compound, case, theory, remark, result
α-cristobalite SiO₂(101) with a single-silanol density of 4.9 × 10^14 cm⁻², "etch step (*NH)3SiF + HF(g) + H2O(g) → (*NH)2SiF2 + *NH2 + H2O(g) (HF breaking the Si-N back bond, with H2O as the proton's relay; NH in place of three of the site's O neighbours), 1.63 nm^2 surface supercell", ωB97M-V//r2SCAN+rVV10 with a CCSD(T) cluster correction, not checked against measurements, "co-adsorption energy of both molecules before reaction (negative if bound) -1.14 eV; reaction energy (from the separated reactants to the adsorbed products, before desorption) -1.00 eV"
β-phase Si₃N₄ (0001) surface functionalized with fluorine at 6.0 atoms/nm² and NH at 6.0 groups/nm², "etch step (*N)2(*NH)SiF + HF(g) + H2O(g) → (*N)2SiF2···*NH2 + H2O(g) (HF adding across the Si-N back bond (to *NH), with H2O as the proton's relay), supercell cross-section 1.50 nm²", r2SCAN+rVV10, not checked against measurements, "co-adsorption energy of both molecules before reaction (negative if bound) -1.07 eV; reaction energy (from the separated reactants to the separated products) 0.14 eV; reaction energy (from the separated reactants to the adsorbed products, before desorption) -0.23 eV; desorption energy of the gaseous product 0.37 eV"
"H-terminated Si(100)-(2×1), one H per dimer atom", "etch step (*Si)2(*SiH)SiH + HF(g) + NH3(g) → (*Si)2(*SiH)SiF + H2(g) + NH3(g) (HF replacing H, with NH3 as the proton's relay), 1.18 nm^2 surface supercell", ωB97M-V//r2SCAN+rVV10, not checked against measurements, "co-adsorption energy of both molecules before reaction (negative if bound) -0.88 eV; reaction energy (from the separated reactants to the separated products) -0.94 eV; reaction energy (from the separated reactants to the adsorbed products, before desorption) -1.40 eV; desorption energy of both gaseous products 0.46 eV"
"Ge(100)-(2×1) slab, one OH plus one H per dimer, every OH on the same row side", "etch step (*Ge)2(*GeH)Ge(OH) + HF(g) + H2O(g) → (*Ge)2(*GeH)GeF + H2O(g) + H2O(g) (HF replacing OH, with H2O as the proton's relay), at a site where one Ge atom starts bonded to O at 1.80, Ge at 2.44, Ge at 2.45, Ge at 2.51 Å, 1.28 nm² cell", RPBE//r2SCAN+rVV10, not checked against measurements, "co-adsorption energy of both molecules before reaction (negative if bound) -0.60 eV; reaction energy (from the separated reactants to the separated products) -0.33 eV; reaction energy (from the separated reactants to the adsorbed products, before desorption) -0.54 eV; desorption energy of both gaseous products 0.21 eV"